{"compound": "tetragonal SnAl2Zr5", "space_group": "I4/mcm", "method": "r²SCAN", "net magnetization [Bohr magnetons per atom]": 0.13}
{"compound": "Yb3B5O12", "space_group": "Pmna", "method": "r²SCAN", "net magnetization [Bohr magnetons per atom]": 0.15}
{"compound": "Ba6Pt2In", "space_group": "C2/m", "method": "r²SCAN", "net magnetization [Bohr magnetons per atom]": 0.07}
{"compound": "MnAu2F8", "space_group": "P21/c", "method": "r2SCAN+U", "net magnetization [Bohr magnetons per atom]": 0.00}
{"compound": "hexagonal OsCs6P4", "space_group": "P63mc", "method": "r2SCAN+rVV10", "net magnetization [Bohr magnetons per atom]": 0.00}
{"compound": "cubic double perovskite NbCrSr2O6", "method": "r2SCAN+U", "net magnetization [Bohr magnetons per atom]": 0.00}
{"compound": "tetragonal InFeTeO6", "space_group": "P42nm", "method": "r2SCAN+U", "net magnetization [Bohr magnetons per atom]": 0.00}
{"compound": "trigonal IrPtCaO6", "space_group": "P-31c", "method": "r²SCAN", "net magnetization [Bohr magnetons per atom]": 0.00}
{"compound": "triclinic Pa2MnCuO8", "space_group": "P1", "method": "r²SCAN", "net magnetization [Bohr magnetons per atom]": 0.00}
{"compound": "hexagonal Mo2Cs3Cl9", "space_group": "P63/mmc", "method": "r2SCAN+U+rVV10", "net magnetization [Bohr magnetons per atom]": 0.00}
{"compound": "hexagonal La5Ge3S", "space_group": "P63/mcm", "method": "r²SCAN", "net magnetization [Bohr magnetons per atom]": 0.10}
{"compound": "triclinic MnF3", "space_group": "P-1", "method": "r2SCAN+U", "net magnetization [Bohr magnetons per atom]": 1.00}
{"compound": "triclinic Sn2MnBaF8", "space_group": "P-1", "method": "r2SCAN+U+rVV10", "net magnetization [Bohr magnetons per atom]": 0.00}
{"compound": "tetragonal FeAg2I4", "space_group": "I-42m", "method": "r2SCAN+U+rVV10", "net magnetization [Bohr magnetons per atom]": 0.00}
{"compound": "V4GaAsN2", "space_group": "P-6m2", "method": "r²SCAN", "net magnetization [Bohr magnetons per atom]": 0.05}
{"compound": "La3AmZr4O14", "space_group": "R-3m", "method": "r²SCAN", "net magnetization [Bohr magnetons per atom]": 0.27}
{"compound": "monoclinic PaTlLiTe3", "space_group": "P21/m", "method": "r2SCAN+rVV10", "net magnetization [Bohr magnetons per atom]": 0.00}
{"compound": "triclinic RuCuF6", "space_group": "P-1", "method": "r2SCAN+U", "net magnetization [Bohr magnetons per atom]": 0.38}
{"compound": "rhombohedral PuK2CsCl6", "space_group": "R3", "method": "r2SCAN+rVV10", "net magnetization [Bohr magnetons per atom]": 0.50}
{"compound": "hexagonal AlScY", "space_group": "P-62m", "method": "r²SCAN", "net magnetization [Bohr magnetons per atom]": 0.49}
{"compound": "orthorhombic Zn3Nb2Ti3", "space_group": "Immm", "method": "r²SCAN", "net magnetization [Bohr magnetons per atom]": 0.00}
{"compound": "monoclinic IrHg2F8", "space_group": "C2/m", "method": "r²SCAN", "net magnetization [Bohr magnetons per atom]": 0.09}
{"compound": "monoclinic VCe2Tl3Se6", "space_group": "C2/m", "method": "r2SCAN+rVV10", "net magnetization [Bohr magnetons per atom]": 0.21}
{"compound": "(NH4)2MnCl6", "space_group": "I4/m", "method": "r2SCAN+U+rVV10", "net magnetization [Bohr magnetons per atom]": 0.00}
{"compound": "rhombohedral Nb6YbK2Cl18", "space_group": "R-3", "method": "r²SCAN", "net magnetization [Bohr magnetons per atom]": 0.00}
{"compound": "orthorhombic Rh2MgY6", "space_group": "Immm", "method": "r²SCAN", "net magnetization [Bohr magnetons per atom]": 0.00}
{"compound": "BaMgMnF7", "space_group": "P21/c", "method": "r2SCAN+U", "net magnetization [Bohr magnetons per atom]": 0.40}
{"compound": "Ba2SrPuO6", "space_group": "P21/c", "method": "r²SCAN", "net magnetization [Bohr magnetons per atom]": 0.00}
{"compound": "tetragonal Pu2Pa3O9", "space_group": "I-4m2", "method": "r²SCAN", "net magnetization [Bohr magnetons per atom]": 0.93}
{"compound": "monoclinic Np3GdK4O12", "space_group": "C2/m", "method": "r2SCAN+U", "net magnetization [Bohr magnetons per atom]": 0.45}
{"compound": "monoclinic CeS2H2Cl", "space_group": "P21/m", "method": "r²SCAN", "net magnetization [Bohr magnetons per atom]": 0.00}
{"compound": "tetragonal Mn4Ta5P4", "space_group": "I4/m", "method": "r²SCAN", "net magnetization [Bohr magnetons per atom]": 0.00}